First-principles data

| Crystal | Space group | Theory | E_form [eV/atom] | experimental value |
|---|---|---|---|---|
| tetragonal Be1 Cu1 Li1 O4 Si1 | I-4 | r2SCAN+rVV10 | -2.40 | - |
| ThCoSn | P-62m | DFT-PBEsol | -0.56 | - |
| triclinic Ag2 Cu1 O4 Se1 | P-1 | r2SCAN+rVV10 | -0.52 | - |
| rock-salt potassium fluoride | - | r2SCAN0 | -2.96 | formation enthalpy -567.3 kJ/mol, or -2.94 eV/atom (298 K) |